DFT results

crystal & symmetry & functional & volume per atom [A^3/atom] \\
\hline
Li$_{3}$Ag & Pm-3m & PBEsol & 16.2 \\
TaSnSi8C10 & Pm & PBE & 11.4 \\
TaW & Cmmm & PET-MAD-S 1.6 (machine-learned potential) & 16.9 \\
AgCrTe$_{2}$ & R3m & MACE-MPA-0 (machine-learned potential) & 26.8 \\